Calculated properties

[RPBE at r²SCAN's lattice] ferroelectric orthorhombic hafnia, Zr_Hf–C_O pair, defect charge +1, O site with CN = 4, C1 point symmetry: C–O bond length at the defect = 1.452 Å